Formula & Symmetry & Case & Method & Result \\
\hline
IrPdTi6 & Pm-3 & Co_Ir, 1/4 substitution & optB88-vdW & density of states within about 0.4 eV of the Fermi level 1.415 states/eV per atom \\
AsIn3Sb2 & Cm & neutral Sb_i, supercell size: 24 atoms & r2SCAN & density of states within about 0.4 eV of the Fermi level 0.350 states/eV per atom \\
CaMg4Sn3 & P4/mmm & neutral Ca_Sn (8-fold site), supercell size: 32 atoms & rev-vdW-DF2 & density of states within about 0.4 eV of the Fermi level 0.368 states/eV per atom \\
WMoPd4 & P4/mmm & Ta substituting for W, 1 in 9 & BEEF-vdW & density of states within about 0.4 eV of the Fermi level 0.755 states/eV per atom \\
BiPt2Y2 & P4/mbm & La_Y, 1/12 substitution & PBEsol & density of states within about 0.4 eV of the Fermi level 0.431 states/eV per atom \\
In2BPAs2 & Imm2 & - & r2SCAN & density of states within about 0.4 eV of the Fermi level 0.063 states/eV per atom \\
Al8C3N4 & R-3m & - & PBEsol & density of states within about 0.4 eV of the Fermi level 0.096 states/eV per atom \\
Cu4GaLa2Zn3 & P-4m2 & - & TM & density of states within about 0.4 eV of the Fermi level 0.661 states/eV per atom \\
Ba3Sr & Cmcm & - & PBEsol & density of states within about 0.4 eV of the Fermi level 1.411 states/eV per atom \\
ScFe4Al8 & I4/mmm & neutral Sc-on-Fe antisite, 26-atom cell & SCAN+rVV10 & density of states within about 0.4 eV of the Fermi level 0.463 states/eV per atom; spin polarisation near the Fermi level -27.17 %; net spin moment of the cell 11.16 μB; largest spin moment on one atom 2.038 μB \\
AuInNiRh & F-43m & neutral V_Ni, supercell size: 32 atoms & HSE06 & density of states within about 0.4 eV of the Fermi level 0.288 states/eV per atom \\
GeSi6C & Pmm2 & As substituting for Si (site 1 of 6), 1 in 48 & HSE06 & density of states within about 0.4 eV of the Fermi level 0.077 states/eV per atom \\
C6NbTa3Ti2 & P3m1 & Sc_Ti (site 1 of 2), 1/8 substitution & HSE06 & density of states within about 0.4 eV of the Fermi level 0.254 states/eV per atom \\
Sc5Sn3 & P6_3/mcm & Ge_Sn, 8.33% Ge doping & LDA & density of states within about 0.4 eV of the Fermi level 0.788 states/eV per atom \\
Ca2Pd4SnGe3 & P-4m2 & As substituting for Ge (4-fold site), 1 in 12 & optB88-vdW & density of states within about 0.4 eV of the Fermi level 0.496 states/eV per atom \\
Nb5Se4 & I4/m & Pt_Nb (12-fold site), 20% Pt doping & HISS & density of states within about 0.4 eV of the Fermi level 0.377 states/eV per atom \\